First-principles data

## Ga4PAs2Sb [Amm2]
PET-OMat-S (machine-learned potential) results
atomic volume: 24.6 Å³/atom